Computed values

pristine molybdenum (110) surface, one impact of a neutral 25 eV H atom, normal incidence, impact line 0.87 Å from a top Mo atom and 0.84 Å from another Mo atom 2.1 Å below the top, slab at 0 K, at peak force on the projectile by r2SCAN (remark: not checked against measurements; one trajectory, not a mean; leaves out the loss to the electrons, which may be larger) -> potential energy (relative to the slab at rest and the projectile far away) 22.12 eV
WS<sub>2</sub> monolayer, one impact of a neutral 15 eV Ar atom, incident along the normal, aimed at a point 0.1 Å from the highest W atom, on a line that passes 1.77 Å from S at the top and 1.80 Å from S at the top, slab at 0 K, at the moment of the greatest force on the projectile by r2SCAN (remark: not checked against measurements; one trajectory, not a mean) -> potential energy (relative to the slab at rest and the projectile far away) 9.35 eV
hydroxylated monoclinic HfO2(-111), with 2.3 terminal OH, 2.3 bridging OH and 2.3 H2O per nm², one impact of a neutral 25 eV Ar atom, incident along the normal, on a line that passes 1.16 Å from H 0.2 Å above the top and 1.18 Å from O 0.3 Å below the top, slab at 0 K, at the moment of the greatest force on the projectile by r2SCAN (remark: not checked against measurements; one trajectory, not a mean) -> potential energy (relative to the slab at rest and the projectile far away) 16.50 eV
hydroxylated α-cristobalite SiO<sub>2</sub>(101) surface (4.9 ≡Si–OH per nm²) with HF added at 2.5 per nm², one impact of a neutral 50 eV Ar atom, perpendicular impact, aimed 1.30 Å laterally from an O atom 1.1 Å beneath the top and 0.26 Å from a Si atom 2.1 Å beneath the top, 0 K slab, at the instant of greatest force on the projectile by RPBE on r2SCAN geometries (remark: not checked against measurements; one trajectory, not a mean) -> potential energy (relative to the slab at rest and the projectile far away) 26.89 eV
partially F-exchanged Cl–Si(100)-(2×1), one Cl per dimer atom before 6.8 exchanges of Cl for F per nm², one impact of a neutral 25 eV Ar atom, normal incidence, aimed 0.1 Å from the highest Si atom, on a line passing 0.59 Å from an F 1.5 Å above the top and 0.10 Å from an Si at the top, slab at 0 K, at the moment of greatest force on the projectile by r2SCAN (remark: not checked against measurements; one trajectory, not a mean) -> potential energy (relative to the slab at rest and the projectile far away) 8.44 eV
W(110) loaded with 14.2 O per nm², starting from the bare surface, one impact of a neutral 25 eV Ar atom, along the surface normal, aiming point 0.1 Å from the uppermost W atom, trajectory missing O 1.2 Å above the top by 1.59 Å and O 1.2 Å above the top by 1.61 Å, 0 K slab, at the instant of maximum force on the projectile by r2SCAN (remark: not checked against measurements; one trajectory, not a mean) -> potential energy (relative to the slab at rest and the projectile far away) 19.07 eV
NH<sub>2</sub>/NH-terminated β-Si<sub>3</sub>N<sub>4</sub>(0001) (6.0 and 6.0 nm⁻², respectively), one impact of a neutral 25 eV Ar atom, incident along the normal, aimed at a point 0.1 Å from the highest Si atom, on a line that passes 0.52 Å from H 0.9 Å above the top and 0.98 Å from N at the top, slab at 0 K, at the moment of the greatest force on the projectile by RPBE on r2SCAN geometries (remark: not checked against measurements; one trajectory, not a mean) -> potential energy (relative to the slab at rest and the projectile far away) 15.76 eV
rearranged amorphous Al<sub>2</sub>O<sub>3</sub> with F, one impact of a neutral 35 eV Ar atom, incident along the surface normal, impact point 0.1 Å from the centre of the widest gap among the topmost atoms, path 0.39 Å from Al at 1.4 Å below the top and 1.55 Å from O at 0.9 Å below the top, substrate at 0 K, snapshot at maximum force on the projectile by r2SCAN+rVV10 on r2SCAN geometries (remark: not checked against measurements; one trajectory, not a mean; a learned potential made the glass) -> potential energy (relative to the slab at rest and the projectile far away) 18.40 eV
pristine monoclinic ZrO<sub>2</sub>(-111), one impact of a neutral 25 eV Ar atom, incidence along the normal, b = 1.71 Å to O at the top and b = 0.10 Å to Zr at depth 0.9 Å below the top, aimed 0.1 Å from the highest Zr atom, slab at 0 K, when the force on the projectile is greatest by PBEsol on r2SCAN geometries (remark: not checked against measurements; one trajectory, not a mean) -> potential energy (relative to the slab at rest and the projectile far away) 17.28 eV
chlorine-terminated Si<sub>0.5</sub>Ge<sub>0.5</sub> (100) in the 2×1 reconstruction with singly capped dimer atoms, one impact of a neutral 50 eV Ar atom, incident at 55° from the normal, on a line that passes 1.64 Å from Cl 2.0 Å above the top and 1.44 Å from Cl 1.9 Å above the top, slab at 0 K, at the moment of the greatest force on the projectile by PBEsol on r2SCAN geometries (remark: not checked against measurements; one trajectory, not a mean) -> potential energy (relative to the slab at rest and the projectile far away) 11.36 eV
4H-SiC(0001):H, one H per outermost Si atom, one impact of a neutral 25 eV Ar atom, normal incidence, aimed 0.1 Å from the highest Si atom, on a line passing 0.10 Å from an H 1.5 Å above the top and 0.10 Å from an Si at the top, slab at 0 K, at the moment of greatest force on the projectile by r2SCAN (remark: not checked against measurements; one trajectory, not a mean) -> potential energy (relative to the slab at rest and the projectile far away) 8.08 eV
bare MgO(100) surface, one impact of a neutral 5 eV H atom, incident along the normal, on a line that passes 1.09 Å from O at the top and 1.11 Å from Mg at the top, slab at 0 K, at the moment of the greatest force on the projectile by r2SCAN (remark: not checked against measurements; one trajectory, not a mean) -> potential energy (relative to the slab at rest and the projectile far away) 3.20 eV
bare TiN(100) surface, one impact of a neutral 25 eV Cl atom, incident along the normal, aimed at a point 0.1 Å from the highest Ti atom, on a line that passes 0.10 Å from Ti 0.2 Å below the top and 0.10 Å from N 2.2 Å below the top, slab at 0 K, at the moment of the greatest force on the projectile by PBEsol on r2SCAN geometries (remark: not checked against measurements; one trajectory, not a mean) -> potential energy (relative to the slab at rest and the projectile far away) 15.60 eV
monolayer of MoS2, one impact of a neutral 25 eV Ar atom, incident along the normal, aimed at a point 0.1 Å from the highest atom, which is S, on a line that passes 0.10 Å from S at the top and 1.73 Å from Mo 1.6 Å below the top, slab at 0 K, at the moment of the greatest force on the projectile by r2SCAN (remark: not checked against measurements; one trajectory, not a mean) -> potential energy (relative to the slab at rest and the projectile far away) 12.48 eV